DFT results

We ran rev-vdW-DF2 on the reaction 2 Co(acac)3(g) + 9 Al(N(CH3)2)3(g) → Co2Al9(s) + 6 CH3CHCH2(g) + 15 CH3NCH2(g) + 6 C2H4(g) + 12 HCN(g) + 12 CO(g) + 57/2 H2(g) (acac: acetylacetonate) (remark: this method missed its lab check, putting depositions too far uphill) and found that its electronic contribution to the reaction energy is 68.89 eV, its reaction free energy at 200 °C with each gas at 1 bar is 10.43 eV, its reaction free energy at 300 °C with each gas at 1 bar is 0.26 eV and its reaction free energy at 400 °C with each gas at 1 bar is -9.93 eV.

We ran r²SCAN with half a core hole on an O atom (neighbours In at 2.17 Å (which has 6 O), In at 2.23 Å (6 O), In at 2.23 Å (6 O), In at 2.28 Å (5 O)) in In-Ga-Zn oxide (amorphous, 10:1:1 metal atomic ratio) (defect-free, quenched sample 1, 1 eV broadening, energy scale calibrated to ZnO's measured peak) (remark: such values missed their lab check; a learned potential made the glass) and found that its rising-edge energy at 0.25 Mb in the O K-edge absorption spectrum is 531.03 eV, its center of mass of the O K-edge XAS spectrum between 528 and 548 eV is 538.08 eV, its energy of the 1st of 2 peaks in the oxygen K-edge X-ray absorption spectrum is 533.8 eV and its photon energy of O K-edge absorption peak 2 of 2 is 538.9 eV.

When the reaction Ru(CH2CHCHCH2)(PhEt)(g) + 11/2 O2(g) → Ru(s) + PhEt(g) + 4 CO2(g) + 3 H2O(g) (PhEt: ethylbenzene) is calculated with RPBE//rev-vdW-DF2 (remark: this method missed its lab check, putting depositions too far uphill), the electronic contribution to the reaction energy is -24.03 eV, the reaction free energy at 200 °C with each gas at 1 bar is -24.89 eV, the reaction free energy at 300 °C with each gas at 1 bar is -25.10 eV and the reaction free energy at 400 °C with each gas at 1 bar is -25.32 eV.

When a single adsorbed ruthenium atom on (110)-oriented tungsten strained 3% in biaxial tension is calculated with r²SCAN+rVV10 (remark: not checked against measurements), the surface migration energy by the hopping mechanism, easiest direction is 0.857 eV.

When the Ti adatom on the C49 TiSi2(021) slab terminated by a layer of Si atoms (ideal cut) is calculated with PBEsol + transition-state theory with r²SCAN vibrations (remark: the same calculation in r2SCAN missed its lab check on pure metals' adatoms; a lower path may exist; uses lower magnetic states in which it wasn't relaxed; another, rearranged cut of this plane is lower; this ideal face wouldn't be stable in equilibrium), the log10 of the in-plane defect diffusivity perpendicular to [100] in cm²/s at 300 °C is -17.5, the log₁₀ δD (surface mass transport, cm³/s, 100 °C, across [100], stoichiometric) is -52.0, the log₁₀ δD (surface mass transport, cm³/s, 300 °C, across [100], stoichiometric) is -36.9 and the log₁₀ δD (surface mass transport, cm³/s, 400 °C, across [100], stoichiometric) is -32.8.

When the process e⁻ + GeH(CF3) → GeH⁻ + CF3 (DEA, gas phase) is calculated with B2GP-PLYP-D3(BJ)//ωB97X-D3(BJ) (remark: not checked against measurements), the thermochemical onset at 0 K is 1.57 eV.

We ran LDA on r²SCAN geometries on the (11-20) inversion domain boundary with the IDB* structure in zinc sulfide (ZnS) [P63mc] (after sliding sideways from the ideal structure) (remark: not checked against measurements) and found that its fault energy per unit area is 211 mJ/m².

We ran HSE06 + transition-state theory with r²SCAN prefactors on oxygen vacancy (V_O) in amorphous indium gallium zinc oxide with In:Ga:Zn = 1:1:4 (156-atom sample no. 4) (remark: a learned potential made the glass; not checked against measurements; the highest saddle's energy is only estimated) and found that its log10 D (cm²/s) at 100 °C, EF at the CBM, with trapping in charge state 0 is -21.2, its log10 D (cm²/s) at 200 °C, EF at the CBM, with trapping in charge state 0 is -16.9, its log10 D (cm²/s) at 300 °C, EF at the CBM, with trapping in charge state 0 is -14.1 and its log10 D (cm²/s) at 400 °C, EF at the CBM, with trapping in charge state 0 is -12.1.